Calculations on glassy Ga₀.₀₆Ge₀.₁₂Sb₀.₂Se₀.₆₂ with r2SCAN+D3 (remark: a learned potential made the glass) yield a formation energy of -0.264 eV per atom.